Simulation summary

We ran WC on Fe4Ni (Fmmm) (biaxially strained by +2% in the (001) plane, cell otherwise fixed) and found that its DOS within ~0.2 eV of E_F is 0.998 states/eV per atom, its spin polarization P close to the Fermi level is -15.93 % and its maximum atom-resolved spin moment is 2.555 μB.
We ran WC on Ni2P (P-62m) and found that its DOS within ~0.2 eV of E_F is 0.609 states/eV per atom.